Computed values

Ba4TiIr2O12 [R-3m] | PBE0 | theoretical band-gap energy: 2.62 eV
Mg5CBi2 [Pnma] | r²SCAN+rVV10 | ρ_calc: 5.48 g cm⁻³ | E_compound − E_competing phases: 36 meV/atom | cohesive energy (E_coh): 2.89 eV atom⁻¹